Computed values

bare Ru(0001), Br atom (bonded to Si) of intact adsorbed SiBr4, coverage 0.99 per nm² by r2SCAN+rVV10 (remark: at best metastable, as a reacted form is lower) -> r(Br-Si) 2.21 Å, vertical position with respect to the top non-H surface atom prior to adsorption 5.7 Å